First-principles data

## Y–Ti co-doped polar o-phase Hf<sub>0.5</sub>Zr<sub>0.5</sub>O<sub>2</sub> (Pca2_1) with Y on 12.5% and Ti on 6.25% of cation sites, compensated by vacancies on 3.12% of O sites, zero pressure, one Hf<sub>13</sub>Zr<sub>13</sub>Y<sub>4</sub>Ti<sub>2</sub>O<sub>62</sub> SQS
r²SCAN+rVV10 results
ECN of Y: 6.8
average bond length of Y: 2.284 angstrom
ECN of Hf: 6.6
average bond length of Hf: 2.129 angstrom
ECN of Zr: 6.6
average bond length of Zr: 2.142 angstrom

## O-deficient, Y-doped monoclinic Hf<sub>0.25</sub>Zr<sub>0.75</sub>O<sub>2</sub> (P21/c), 12.5% of cation sites holding Y and 3.12% of O sites empty for charge neutrality, zero pressure, one Zr<sub>21</sub>Hf<sub>7</sub>Y<sub>4</sub>O<sub>62</sub> SQS
r²SCAN+rVV10 results
ECN of Y: 6.6
average bond length of Y: 2.276 angstrom
ECN of Zr: 6.5
average bond length of Zr: 2.135 angstrom
ECN of Hf: 6.5
average bond length of Hf: 2.121 angstrom

## ZrO<sub>2</sub> (polar orthorhombic, Pca2_1) with Y on 6.25% of cation sites and O-site vacancies of which 1.56% of O sites are compensating and 3.12% uncompensated, zero pressure, one Zr<sub>30</sub>Y<sub>2</sub>O<sub>61</sub> SQS
r²SCAN+rVV10 results
ECN of Y: 6.2
average bond length of Y: 2.278 angstrom
ECN of Zr: 6.4
average bond length of Zr: 2.142 angstrom
ECN of O: 3.4
average bond length of O: 2.147 angstrom

## t-phase HfO<sub>2</sub> (P42/nmc) with 6.25 cation % Y filled layer by layer into adjacent cation planes stacked along [010] of the polar phase and compensating vacancies at 1.56% of the O positions, no applied stress or strain, modeled with a Hf<sub>30</sub>Y<sub>2</sub>O<sub>63</sub> cell
r²SCAN+rVV10 results
remark: the tetragonal cell is distorted, and is tetragonal only on average
ECN of Y: 7.8
average bond length of Y: 2.303 angstrom
ECN of Hf: 6.6
average bond length of Hf: 2.133 angstrom
ECN of O: 3.4
average bond length of O: 2.142 angstrom

## polar orthorhombic (Pca21) ZrO2 with Y on 6.25% of the cation sites and Ta on 6.25% of the cation sites, clamped to the polar phase's (001) plane at 0% biaxial strain, in its own lowest orientation, one quasi-random Zr28Y2Ta2O64 cell
r²SCAN+rVV10 results
ECN of Y: 6.8
average bond length of Y: 2.263 angstrom
ECN of Zr: 6.7
average bond length of Zr: 2.146 angstrom
ECN of Ta: 6.6
average bond length of Ta: 2.045 angstrom

## ZrO<sub>2</sub> (polar orthorhombic Pca2₁) doped with Y on 6.25% of the cation sublattice and charge-balanced by vacancies on 1.56% of O sites, +1% biaxial strain relative to the polar phase's (111) plane, lowest-energy orientation for this phase, one Zr<sub>30</sub>Y<sub>2</sub>O<sub>63</sub> SQS cell
r²SCAN+rVV10 results
ECN of Y: 6.4
average bond length of Y: 2.269 angstrom
ECN of Zr: 6.6
average bond length of Zr: 2.149 angstrom
ECN of O: 3.4
average bond length of O: 2.153 angstrom

## rutile TiO2 with 2 Y for Ti and 2 interstitial H in 8 formula units, lowest arrangement found, stress-free, space group Ima2
r²SCAN+rVV10 results
remark: not checked against measurements
ECoN(Y): 6
maximum yttrium offset with respect to its site in the ideal structure: 0.00 angstrom
maximum oxygen offset with respect to its site in the ideal structure: 0.22 angstrom
average H bond length: 0.972 angstrom
minimum H bond distance d<sub>min</sub>: 0.972 angstrom
ECoN(H): 1

## monoclinic (P21/c) ZrO2 with Y on 3.12% of the cation sites, Sc on 3.12% of the cation sites and compensating vacancies on 1.56% of the O sites, stress-free, one quasi-random Zr30YScO63 cell
r²SCAN+rVV10 results
ECN of Y: 6.7
average bond length of Y: 2.255 angstrom
ECN of Zr: 6.7
average bond length of Zr: 2.140 angstrom
ECN of Sc: 5.9
average bond length of Sc: 2.113 angstrom

## La–Y co-doped polar o-phase Hf<sub>0.5</sub>Zr<sub>0.5</sub>O<sub>2</sub> (Pca2_1) with La on 6.25% and Y on 6.25% of cation sites, compensated by vacancies on 3.12% of O sites, zero pressure, one Hf<sub>14</sub>Zr<sub>14</sub>La<sub>2</sub>Y<sub>2</sub>O<sub>62</sub> SQS
r²SCAN+rVV10 results
ECN of Y: 6.7
average bond length of Y: 2.287 angstrom
ECN of O: 3.3
average bond length of O: 2.147 angstrom

## rutile TiO<sub>2</sub> with 2 Y_Ti and 1 V_O per 8-f.u. cell, min-energy config. found, (001) film, 0% biaxial strain, SG Imm2
r²SCAN+rVV10 results
remark: not checked against measurements
ECoN(Y): 5.9
maximum yttrium offset with respect to its site in the ideal structure: 0.16 angstrom
maximum oxygen offset with respect to its site in the ideal structure: 0.26 angstrom

## P42/nmc HfO<sub>2</sub> containing 6.25 cation% Y, compensating O vacancies on 1.56% and further uncompensated O vacancies on 3.12% of the O sites, zero pressure, one Hf<sub>30</sub>Y<sub>2</sub>O<sub>61</sub> SQS
r²SCAN+rVV10 results
ECN of Y: 7.7
average bond length of Y: 2.316 angstrom
ECN of Hf: 6.5
average bond length of Hf: 2.137 angstrom
ECN of O: 3.4
average bond length of O: 2.145 angstrom

## m-phase (P21/c) ZrO<sub>2</sub> containing 12.5 at.% Y on a cation basis and compensating V_O on 3.12% of the O sites, with Y successively filling adjacent cation planes parallel to (001) of the polar phase, no applied stress or strain, modeled with a Zr<sub>28</sub>Y<sub>4</sub>O<sub>62</sub> cell
r²SCAN+rVV10 results
ECN of Y: 6.4
average bond length of Y: 2.251 angstrom
ECN of Zr: 6.5
average bond length of Zr: 2.138 angstrom
ECN of O: 3.4
average bond length of O: 2.149 angstrom

## Y/Ta co-doped tetragonal HfO<sub>2</sub> (P42/nmc) with 3.12% Y and 3.12% Ta on the cation sites, zero pressure, one Hf<sub>30</sub>YTaO<sub>64</sub> SQS
r²SCAN+rVV10 results
ECN of Y: 7.6
average bond length of Y: 2.295 angstrom
ECN of Hf: 6.6
average bond length of Hf: 2.136 angstrom
ECN of Ta: 4.9
average bond length of Ta: 1.960 angstrom

## ZrO<sub>2</sub> (polar orthorhombic Pca2₁) doped with Y on 18.8% of the cation sublattice and charge-balanced by vacancies on 4.69% of O sites, zero pressure, one Zr<sub>26</sub>Y<sub>6</sub>O<sub>61</sub> SQS
r²SCAN+rVV10 results
remark: the polar phase is strongly distorted; a more distorted form of the stress-free polar phase is lower
ECN of Y: 6.4
average bond length of Y: 2.277 angstrom
ECN of Zr: 6.5
average bond length of Zr: 2.143 angstrom
ECN of O: 3.4
average bond length of O: 2.161 angstrom

## rutile TiO2 with 2 Y for Ti and 1 O vacancy in 8 formula units, lowest arrangement found, (101) film clamped to the lattice of IrO2, space group P1
r²SCAN+rVV10 results
remark: not checked against measurements; the rutile cell is partly reconstructed
ECoN(Y): 6.7
maximum yttrium offset with respect to its site in the ideal structure: 0.52 angstrom
maximum oxygen offset with respect to its site in the ideal structure: 0.79 angstrom

## Y–Sc co-doped polar o-phase ZrO<sub>2</sub> (Pca2_1) with Y on 6.25% and Sc on 6.25% of cation sites, compensated by vacancies on 3.12% of O sites, zero pressure, one Zr<sub>28</sub>Y<sub>2</sub>Sc<sub>2</sub>O<sub>62</sub> SQS
r²SCAN+rVV10 results
remark: a more distorted form of the stress-free polar phase is lower
ECN of Y: 6.6
average bond length of Y: 2.280 angstrom
ECN of Zr: 6.5
average bond length of Zr: 2.140 angstrom
ECN of Sc: 6.1
average bond length of Sc: 2.124 angstrom

## monoclinic (P21/c) HfO2 with Y on 12.5% of the cation sites and compensating vacancies on 3.12% of the O sites, with the dopants filling adjacent cation planes in turn, normal to the polar phase's a axis, stress-free, Hf28Y4O62 cell
r²SCAN+rVV10 results
ECN of Y: 6.3
average bond length of Y: 2.250 angstrom
ECN of Hf: 6.5
average bond length of Hf: 2.121 angstrom
ECN of O: 3.4
average bond length of O: 2.133 angstrom

## polar orthorhombic (Pca21) Hf0.5Zr0.5O2 with Y on 6.25% of the cation sites and Ta on 6.25% of the cation sites, (001) film at +2% biaxial strain, one quasi-random Hf14Zr14Y2Ta2O64 cell
r²SCAN+rVV10 results
ECN of Y: 6.7
average bond length of Y: 2.279 angstrom
ECN of Hf: 6.5
average bond length of Hf: 2.140 angstrom
ECN of Zr: 6.6
average bond length of Zr: 2.158 angstrom

## perovskite CaTiO3 with 6 Y for Ca and 6 Al for Ti in 8 formula units, one quasi-random cell, stress-free, space group Pm
r²SCAN+rVV10 results
remark: not checked against measurements
ECoN(Y): 7.6
maximum yttrium offset with respect to its site in the ideal structure: 0.32 angstrom
average Al bond length: 1.909 angstrom
minimum Al bond distance d<sub>min</sub>: 1.876 angstrom
ECoN(Al): 6
maximum aluminum offset with respect to its site in the ideal structure: 0.03 angstrom

## Hf<sub>0.5</sub>Zr<sub>0.5</sub>O<sub>2</sub> in the tetragonal P42/nmc structure with Y replacing 12.5% of the cations, charge-balanced by vacancies on 3.12% of the O sites, -2% biaxial strain relative to the polar phase's (001) plane, lowest-energy orientation for this phase, one Hf<sub>14</sub>Zr<sub>14</sub>Y<sub>4</sub>O<sub>62</sub> SQS cell
r²SCAN+rVV10 results
ECN of Y: 7.8
average bond length of Y: 2.313 angstrom
ECN of Hf: 6.6
average bond length of Hf: 2.128 angstrom
ECN of Zr: 6.8
average bond length of Zr: 2.149 angstrom

## antipolar orthorhombic (Pbca) HfO2 with Y on 3.12% of the cation sites, Gd on 3.12% of the cation sites and compensating vacancies on 1.56% of the O sites, stress-free, one quasi-random Hf30YGdO63 cell
r²SCAN+rVV10 results
ECN of Y: 6.8
average bond length of Y: 2.261 angstrom
ECN of Hf: 6.7
average bond length of Hf: 2.132 angstrom
ECN of Gd: 6.0
average bond length of Gd: 2.285 angstrom

## Y–Ga co-doped polar o-phase Hf<sub>0.5</sub>Zr<sub>0.5</sub>O<sub>2</sub> (Pca2_1) with Y on 3.12% and Ga on 3.12% of cation sites, compensated by vacancies on 1.56% of O sites, zero pressure, one Hf<sub>15</sub>Zr<sub>15</sub>YGaO<sub>63</sub> SQS
r²SCAN+rVV10 results
ECN of Y: 6.8
average bond length of Y: 2.262 angstrom
ECN of Hf: 6.7
average bond length of Hf: 2.132 angstrom
ECN of Zr: 6.6
average bond length of Zr: 2.140 angstrom

## (Y, V) co-doped monoclinic ZrO<sub>2</sub> (P21/c) with 3.12% Y and 3.12% V on the cation sites, zero pressure, one Zr<sub>30</sub>YVO<sub>64</sub> SQS
r²SCAN+rVV10 results
ECN of Y: 6.8
average bond length of Y: 2.251 angstrom
ECN of Zr: 6.6
average bond length of Zr: 2.139 angstrom
ECN of V: 4.4
average bond length of V: 1.831 angstrom

## monoclinic (P21/c) Hf0.5Zr0.5O2 with Y on 6.25% of the cation sites, Ga on 6.25% of the cation sites and compensating vacancies on 3.12% of the O sites, stress-free, one quasi-random Hf14Zr14Y2Ga2O62 cell
r²SCAN+rVV10 results
ECN of Y: 6.7
average bond length of Y: 2.271 angstrom
ECN of Hf: 6.5
average bond length of Hf: 2.115 angstrom
ECN of Zr: 6.6
average bond length of Zr: 2.138 angstrom